TiHf$_{3}$ (P4/mmm) / r2SCAN / ρλ perpendicular to the c-axis 7.766 10⁻¹⁶ Ω m² / ρ$_{0λ}$ along c 4.920 10⁻¹⁶ Ω m²
Sn$_{2}$Ge$_{5}$C (Cmm2) / MS2 / density of states within about 0.4 eV of the Fermi energy 0.157 states/eV per atom
BaMg$_{2}$Cu (R3m), lattice fixed to that of BaMg$_{2}$Au / PBEsol / phonon contribution to the basal-plane electrical resistivity at 300 K 23.30 micro-ohm cm / c-axis ρ$_{e}$-ph at 300 K 61.71 micro-ohm cm / electron-phonon coupling constant λ 0.478 / electronic mean free path ℓ at 300 K 5.615 nm
Zn$_{6}$SSe$_{4}$Te (P3m1) / Stillinger-Weber (force field) / C$_{44}$ 27.86 GPa / isotropic Poisson ratio (VRH) 0.317 / longitudinal acoustic velocity (polycrystalline average) 4.921 km s⁻¹ / polycrystalline shear wave velocity 2.545 km s⁻¹ / θ$_{D}$ from the mean sound velocity 296.5 K
InAuI$_{2}$ (C2/m) / PBEsol (remark: without LO-TO splitting) / ω$_{max}$(Γ) 194 cm^-1
ZrMoSe3Te (P3m1) / rVV10 / density of states within about 0.2 eV of the Fermi energy 0.300 states/eV per atom / polycrystalline shear modulus in the Voigt-Reuss-Hill approximation 26.01 GPa / Young's modulus (Voigt–Reuss–Hill average) 63.75 GPa / C$_{11}$ 104.7 GPa / C$_{12}$ 19.57 GPa / C$_{13}$ 17.14 GPa
Ag2Zr2Zn (I4/mmm) / PBEsol / density of states within about 0.2 eV of the Fermi energy 0.878 states/eV per atom / direction-averaged Drude plasma frequency 4.879 eV / ab-plane unscreened plasma frequency 5.176 eV / bare c-axis plasma frequency ω$_{p}$,c 4.223 eV / direction-averaged resistivity scaling figure of merit (ρ$_{0λ}$) 9.463 10⁻¹⁶ Ω m² / ρλ perpendicular to the c-axis 8.288 10⁻¹⁶ Ω m²
La$_{2}$AuSb (P4/mmm) / HSE06 / calculated bandgap energy 0.00 eV